Q: What does RPBE//rev-vdW-DF2 give for the reaction NHN* → N2* + H* on Ir(100) (remark: not checked against measurements)?
A: The surface reaction energy ΔE, each adsorbate in its own cell is -0.79 eV.

Task: estimate the rev-vdW-DF2 result for the reaction Al(EtCp)(CH3)2* → Al(CH3)2* + (EtCp)* on Al-terminated Ni2Al3(10-11) (remark: this method puts whole depositions too far uphill; an adsorbate's ring lies on the surface, and has nearly left its metal).
Answer: surface reaction energy ΔE, each adsorbate in its own cell -0.48 eV

Task: estimate the rev-vdW-DF2 result for the reaction dmap* → CH3N(CH3)CH2C(CH3)O* + H* on Al/Ni-terminated NiAl(110) precovered with 6.4 O per nm² (0.94 nm² cell, dmap: 1-dimethylamino-2-propoxide) (remark: not checked against measurements; the surface itself rearranges; the layer rearranges into a higher form than its reference, and a lower one may exist; the search may have missed a lower arrangement of the layer).
Answer: surface reaction energy ΔE, each adsorbate in its own cell 0.79 eV

Task: estimate the r²SCAN+rVV10//rev-vdW-DF2 result for SiFI$_2$* → SiFI* + I* on Co/Si-terminated CoSi$_2$(110) (remark: not checked against measurements).
Answer: surface reaction energy ΔE, each adsorbate in its own cell -0.32 eV

Q: What does RPBE//rev-vdW-DF2 give for the WSi$_2$(112) surface reaction SiH$_3$CH$_3$* → SiH$_2$CH$_3$* + H* (tetragonal structure, Si-terminated slab, 14.5 at./nm² of preadsorbed Si) (1.24 nm² cell) (remark: not checked against measurements; the surface itself rearranges; the layer rearranges into a lower form than its reference; an adsorbed state may be short-lived; the search may have missed a lower arrangement of the layer)?
A: The surface reaction energy ΔE, each adsorbate in its own cell is -0.99 eV.

Task: estimate the rev-vdW-DF2//r²SCAN+rVV10 result for the reaction Br* + H* → HBr(g) (recombinative desorption) at facing atoms of two dimer rows (Ge-Br and Sn-H) on (001)-(2×1) surface of Ge, clean away from the reaction site (2.56 nm² cell) (remark: not checked against measurements).
Answer: reaction energy including product desorption 1.15 eV, energy of reaction to the adsorbed products (desorption not included) 0.75 eV and product desorption energy 0.40 eV

Task: estimate the r²SCAN+rVV10//rev-vdW-DF2 result for the reaction CH3CCHC* → CH2CCHC* + H* on Al/Cu-terminated θ-CuAl2(101) (remark: not checked against measurements).
Answer: surface reaction energy ΔE, each adsorbate in its own cell 0.53 eV

Q: What does RPBE//r²SCAN+rVV10 give for the reaction SiCl3* → SiCl2* + Cl* (decomposition of an adsorbed fragment; the group's Cl moves to a surface Ge atom that is bonded to its site, and its Si atom bonds to a surface Ge atom that is bonded to its site) at neighbouring atoms of two dimers in one row (Ge-SiCl3 and Ge-Cl) on otherwise clean Ge(001)-2×1 (2.56 nm² cell) (remark: not checked against measurements; a state with two lone dangling bonds may have a lower, spin-polarized form)?
A: The Δ$_r$E is 0.80 eV.

Q: What does r²SCAN+rVV10//rev-vdW-DF2 give for the reaction CH$_3$C(C)O* → CH$_3$CC* + O* on Si-terminated MnP-type RhSi(011) (axes b < a < c) precovered with 15.2 Si per nm² (1.58 nm² cell) (remark: not checked against measurements; the surface itself rearranges)?
A: The surface reaction energy ΔE, each adsorbate in its own cell is -0.78 eV.

Task: estimate the HSE06-D3(BJ)//r²SCAN+rVV10 with a CCSD(T) cluster correction result for the reaction O-SiHCl2* + OH → O-SiCl2* + H2O (hydrogen abstraction by a radical; following O-H* + SiHCl3 → O-SiHCl2* + HCl; the grafted Si is bonded to one O of the surface) on (101) surface of α-cristobalite SiO$_2$ with 4.9 Q³ silanols per nm² (1.63 nm² cell) (remark: not checked against measurements).
Answer: ΔE from infinitely separated reactants to infinitely separated products -1.10 eV, energy of the adsorbed products relative to the separated reactants, prior to desorption -1.38 eV and gaseous product desorption energy 0.28 eV

Task: estimate the r²SCAN+rVV10 result for the etch step *RuO3 + *O → RuO4(g) (the Ru is an adatom, and takes O from the terrace) on Ru(10$\bar{1}$0) with its terrace covered by 1.1 O per nm² (0.92 nm² cell) (remark: not checked against measurements; its electronic state is in doubt; r2SCAN+rVV10's magnetism here may be an artefact).
Answer: ΔE$_{rxn}$ before desorption of the products 0.08 eV and E$_{des}$ of the gaseous product 7.76 eV

Task: estimate the rev-vdW-DF2 result for the reaction Ru(acac)2(CO)2* → Ru(acac)2(CO)* + CO* on Al-terminated RuAl(100) (acac: acetylacetonate) (remark: this method puts whole depositions too far uphill).
Answer: surface reaction energy ΔE, each adsorbate in its own cell -0.55 eV

Task: estimate the rev-vdW-DF2 result for the reaction between N,N′-dimethylacetamidinate (Me-amd*) and O* forming CH$_3$NC(CH$_3$)NCH$_2$* and OH* on Cu(111) (Me-amd: N,N'-dimethylacetamidinate) (remark: not checked against measurements).
Answer: surface reaction energy ΔE, each adsorbate in its own cell 0.05 eV

Q: What does r²SCAN+rVV10//rev-vdW-DF2 give for Al(C$_2$H$_5$)$_3$* + ZrCl$_4$* → Al(C$_2$H$_5$)$_3$Cl* + ZrCl$_3$* over Al-terminated ZrAl$_3$(110) in the D0_23 structure (remark: this method puts whole depositions too far uphill)?
A: The surface reaction energy ΔE, each adsorbate in its own cell is 1.13 eV.

Q: What does r²SCAN on r²SCAN+rVV10 geometries give for the reaction Si-N + HBr → Si-Br + H-N of one molecule with one Si-N bond in silicon-rich hydrogenated amorphous silicon nitride (SiN:H) with 13% H (modelled as Si52N56H16) (at one 1.74 Å bond picked for a low transition state and for a low product, with the attacked Si bonded to 2 N and 2 Si, and the leaving N to 1 H and 2 Si at angles of 113° and 138° to the bond) (remark: the same calculation in r2SCAN+rVV10 missed its lab check on reaction energies; the glass is a bond-switching model; the attacked bond doesn't fully break)?
A: The reaction energy relative to the gas-phase molecule and the pristine glass (negative = exothermic) is -0.28 eV.

Task: estimate the HSE06-D3(BJ)//r²SCAN+rVV10 result for the etch step (*N)2Si(OH)2 + H2O(g) + H2O(g) → (*N)Si(OH)3 + *NH + H2O(g) (H2O breaking the Si-N back bond, with a second H2O as the proton's relay; once the site has reacted with 1 H2O; the site also has a dative bond to *NH2) on β-Si$_3$N$_4$(0001) with a mixed termination of 6.0 NH$_2$ nm⁻² and 6.0 NH nm⁻² (1.50 nm² cell) (remark: not checked against measurements; other bonds change too).
Answer: ΔE$_r$ for the most favorable site identified (isolated reactants → isolated products) -1.47 eV

Task: estimate the RPBE//rev-vdW-DF2 result for the reaction HfH(cyclo[CCHCHCHCH])(NH)Cl* → HfH(NH)Cl* + cyclo[CCHCHCHCH]* on Hf/N-terminated HfN(100) (remark: this method puts whole depositions too far uphill).
Answer: surface reaction energy ΔE, each adsorbate in its own cell 0.93 eV

Task: estimate the r²SCAN+rVV10//rev-vdW-DF2 result for the reaction MoCp2* → Mo(Cp)* + (Cp)* on Si-terminated Mo5Si3(110) (remark: this method puts whole depositions too far uphill).
Answer: surface reaction energy ΔE, each adsorbate in its own cell -0.53 eV

Task: estimate the rev-vdW-DF2 result for the reaction Pt(CH3)2(cod)* + O* → Pt(CH3)2* + cyclo[CH(O)CH2CH2CHCHCH2CH2CH]* on Pt(111) (cod: 1,5-cyclooctadiene) (remark: this method puts whole depositions too far uphill).
Answer: surface reaction energy ΔE, each adsorbate in its own cell -0.25 eV

Task: estimate the r²SCAN+rVV10 result for the reaction La-O + HF → La-F + H-O of one molecule with one La-O bond in non-crystalline La$_2$Hf$_2$O$_7$ (at one 2.39 Å bond picked for a low transition state, with the attacked La bonded to 8 O, and the leaving O to 1 Hf and 2 La at angles of 100° and 115° to the bond) (remark: this method missed its lab check on reaction energies; a learned potential made the glass; other bonds change too; the search is unsure in glasses with a metal; the molecule falls apart with no barrier; the attacked bond doesn't fully break; the energy may include a settling of the glass).
Answer: reaction energy relative to the gas-phase molecule and the pristine glass (negative = exothermic) -1.47 eV

Q: What does RPBE//r²SCAN+rVV10 give for the reaction GaCH3* → Ga* + CH3* (decomposition of an adsorbed fragment; the group's CH3 moves to a surface Ge atom that is two bonds from its site) bridging the two atoms of one dimer (Si and Si) on otherwise clean pseudomorphic Si$_{0.5}$Ge$_{0.5}$(001)-2×1 on Si (−2.0% in-plane strain) (2.36 nm² cell) (remark: not checked against measurements; one random arrangement of the alloy; the initial surface has a lower form; the surface rearranged as it relaxed)?
A: The Δ$_r$E is -0.71 eV and the ΔE to the best-site product found is -0.98 eV.

Q: What does r²SCAN on r²SCAN+rVV10 geometries give for the reaction Sn-O + NH3 → Sn-NH2 + H-O of one molecule with one Sn-O bond in non-crystalline ZnSnO$_3$ (at one 1.96 Å bond picked for a low transition state, with the attacked Sn bonded to 5 O, and the leaving O to 1 Sn and 2 Zn at angles of 110° and 112° to the bond) (remark: the same calculation in r2SCAN+rVV10 missed its lab check on reaction energies; a learned potential made the glass; other bonds change too; the search is unsure in glasses with a metal; the attacked bond doesn't fully break; includes a lasting rearrangement of the glass)?
A: The reaction energy relative to the gas-phase molecule and the pristine glass (negative = exothermic) is 0.70 eV.

Q: What does ωB97M-V//r²SCAN+rVV10 give for the ligand transfer F* + MoO2Cl2 → Cl* + MoO2FCl, which hands Cl to a top Zn atom (originally bonded to 4 F and 1 O) on fluorinated w-ZnO(10$\bar{1}$0) (11.9 F/nm²) (1.34 nm² cell) (remark: not checked against measurements; other bonds change too; the surface is metastable, as it has a lower form)?
A: The reaction energy from the most strongly bound state found to the separated products is 1.05 eV.

Task: estimate the optB88-vdW//rev-vdW-DF2 result for the reaction Ti(CH3)2(Cp)* → Ti(CH3)(Cp)* + CH3* on Si-terminated TiSi(210) (axes b < c < a) (remark: this method puts whole depositions too far uphill).
Answer: surface reaction energy ΔE, each adsorbate in its own cell -0.14 eV